DFT results

Formula  Space group  System  Method  Cell volume per atom [Å3/atom]
AgCuAl3  P3m1  -1.6% biaxial strain in the (0001) plane  DFT (PBEsol)  16